DFT results

According to GGA-PBE, Y2O3 (#167) (in the unit cell of In2O3) has a static ε_r of 13.0. In experiments on Y2O3 (Ia-3), the static permittivity is 15 (gate dielectric).
At the GGA-PBE level, Na2GaAlO4 (#10) (under 7.5 GPa pressure) (remark: doubtful) shows a m_h* (harmonic average over directions) of 1.293 m_0.
At the GGA-PBEsol level, V7Fe6 (#166) (in the unit cell of Ta7Fe6) (remark: doubtful) shows a density of states N(E) averaged over approximately E_F ± 0.4 eV of 1.361 states/eV per atom, a spin polarization around the Fermi energy of 2.14 % and a maximum spin magnetic moment on a single atom of 1.642 Bohr magnetons.
According to GGA-PBEsol, AgNa4Cl5 (#71) (-1.5% biaxial strain parallel to (001)) has a theoretical smallest direct gap of 3.005 eV.
According to LAK, PdSnSb2 (#160) has a density of states N(E) averaged over approximately E_F ± 0.2 eV of 0.367 states/eV per atom and a mean Fermi velocity ⟨v_F⟩ of 7.599 10⁵ m/s.
According to MACE-MPA-0 (machine-learned potential), Ni4GeSi (#59) (-0.8% strain applied along the [010] axis) has an elastic strain energy of 0.622 meV/atom and a σ_uniaxial (tensile > 0) of -2.199 GPa.
At the r2SCAN+D3(BJ) level, trigonal Te shows a theoretical smallest direct gap of 0.329 eV. When it is measured, the band gap is 0.33 eV (298 K).
At the r²SCAN level, SrAlP (#129) shows a formation enthalpy of -0.75 eV per atom.